{"compound": "Cs2NiO3", "space_group": "C2/c, no. 15", "method": "r²SCAN+U", "density [g cm⁻³]": 5.41, "E_hull (compound itself excluded from the hull) [meV atom⁻¹]": 104}
{"compound": "KAu2Bi", "space_group": "P63/mmc, no. 194", "method": "r2SCAN meta-GGA", "density [g cm⁻³]": 8.69, "E_hull (compound itself excluded from the hull) [meV atom⁻¹]": 122, "cohesive energy (E_coh) [eV per atom]": 2.69, "total DOS at the Fermi energy [per eV per atom]": 0.33}
{"compound": "Bi3IrS6", "space_group": "R3, no. 146", "method": "vdW-DF3-opt2", "density [g cm⁻³]": 6.97, "E_hull (compound itself excluded from the hull) [meV atom⁻¹]": 123}
{"compound": "CuNiO(PO4)", "space_group": "C2/m", "method": "r2SCAN meta-GGA", "density [g cm⁻³]": 4.32, "E_hull (compound itself excluded from the hull) [meV atom⁻¹]": 28, "cohesive energy (E_coh) [eV per atom]": 4.82}
{"compound": "La2ZrS5", "space_group": "Pbam, no. 55", "measured": "La2ZrS5 (Pnma): density = 5.05 g/cm³", "method": "r2SCAN meta-GGA", "density [g cm⁻³]": 4.78, "E_hull (compound itself excluded from the hull) [meV atom⁻¹]": 38, "cohesive energy (E_coh) [eV per atom]": 5.80}
{"compound": "NaGeCl3", "space_group": "R3c, no. 161", "method": "rev-vdW-DF2", "density [g cm⁻³]": 2.59, "E_hull (compound itself excluded from the hull) [meV atom⁻¹]": 6}
{"compound": "RaMn2Bi2", "space_group": "P-3m1, no. 164", "method": "r2SCAN meta-GGA", "density [g cm⁻³]": 7.45, "E_hull (compound itself excluded from the hull) [meV atom⁻¹]": 76, "cohesive energy (E_coh) [eV per atom]": 2.93}
{"compound": "LiZnF3", "space_group": "Pnma, no. 62", "method": "DFT (PBEsol)", "density [g cm⁻³]": 4.19}
{"compound": "NaNiFeO3", "space_group": "P3m1, no. 156", "method": "r2SCAN meta-GGA", "density [g cm⁻³]": 5.08, "cohesive energy (E_coh) [eV per atom]": 4.65}
{"compound": "Cr3VS6", "space_group": "Imm2", "method": "r2SCAN meta-GGA", "density [g cm⁻³]": 3.53, "cohesive energy (E_coh) [eV per atom]": 4.31}
{"compound": "Co2(PO4)F", "space_group": "I41/amd, no. 141", "method": "r²SCAN+U+rVV10", "density [g cm⁻³]": 4.26, "E_hull (compound itself excluded from the hull) [meV atom⁻¹]": 14}
{"compound": "CsLiPt", "space_group": "P4/nmm, no. 129", "method": "DFT (PBE)", "density [g cm⁻³]": 6.60, "E_hull (compound itself excluded from the hull) [meV atom⁻¹]": 230, "cohesive energy (E_coh) [eV per atom]": 2.80}
{"compound": "NbI2Cl2", "space_group": "Immm, no. 71", "method": "r²SCAN+rVV10", "density [g cm⁻³]": 4.60, "E_hull (compound itself excluded from the hull) [meV atom⁻¹]": -21, "cohesive energy (E_coh) [eV per atom]": 3.58}
{"compound": "anti-La2O3-type Mg3Sb2", "measured": "density = 4.088 g/cm³ (α)", "method": "r²SCAN+rVV10", "density [g cm⁻³]": 4.06, "cohesive energy (E_coh) [eV per atom]": 2.69}
{"compound": "Cs2BeF4", "space_group": "F-43m, no. 216", "method": "DFT (PBE)", "density [g cm⁻³]": 4.07, "E_hull (compound itself excluded from the hull) [meV atom⁻¹]": 202, "cohesive energy (E_coh) [eV per atom]": 4.26}
{"compound": "LiH2PO4·H2O", "space_group": "P1, no. 1", "method": "r²SCAN+D4", "density [g cm⁻³]": 2.08, "E_hull (compound itself excluded from the hull) [meV atom⁻¹]": 37}
{"compound": "(C2H3N)2(Br2)", "space_group": "C2/m", "method": "r²SCAN+D4", "density [g cm⁻³]": 2.08, "E_hull (compound itself excluded from the hull) [meV atom⁻¹]": 381}
{"compound": "SrRe2P2", "space_group": "I4/mmm, no. 139", "system": "no spin", "method": "r2SCAN meta-GGA", "density [g cm⁻³]": 9.08, "cohesive energy (E_coh) [eV per atom]": 5.30, "total DOS at the Fermi energy [per eV per atom]": 0.67}
{"compound": "ScRh4Al4Si4", "space_group": "I4/mmm, no. 139", "method": "DFT (PBE)", "density [g cm⁻³]": 5.85, "E_hull (compound itself excluded from the hull) [meV atom⁻¹]": 172, "cohesive energy (E_coh) [eV per atom]": 5.17, "total DOS at the Fermi energy [per eV per atom]": 0.37}
{"compound": "GdGa2", "space_group": "P42/mmc, no. 131", "method": "r2SCAN meta-GGA", "density [g cm⁻³]": 7.72, "E_hull (compound itself excluded from the hull) [meV atom⁻¹]": 8, "cohesive energy (E_coh) [eV per atom]": 3.97, "total DOS at the Fermi energy [per eV per atom]": 0.46}
{"compound": "Hf2SnN MAX phase", "space_group": "P63/mmc", "method": "r2SCAN meta-GGA", "density [g cm⁻³]": 12.24, "cohesive energy (E_coh) [eV per atom]": 6.28, "total DOS at the Fermi energy [per eV per atom]": 0.37}
{"compound": "NaPbF3", "space_group": "Cmcm", "method": "r2SCAN meta-GGA", "density [g cm⁻³]": 6.38, "E_hull (compound itself excluded from the hull) [meV atom⁻¹]": 26, "cohesive energy (E_coh) [eV per atom]": 3.99}
{"compound": "K2HgIBr3", "space_group": "P21, no. 4", "method": "r²SCAN+rVV10", "density [g cm⁻³]": 4.32, "E_hull (compound itself excluded from the hull) [meV atom⁻¹]": 17, "cohesive energy (E_coh) [eV per atom]": 2.52}
{"compound": "Pb2MnNbO6", "space_group": "P21/c, no. 14", "method": "r²SCAN+rVV10", "density [g cm⁻³]": 8.63, "E_hull (compound itself excluded from the hull) [meV atom⁻¹]": 24, "cohesive energy (E_coh) [eV per atom]": 5.46}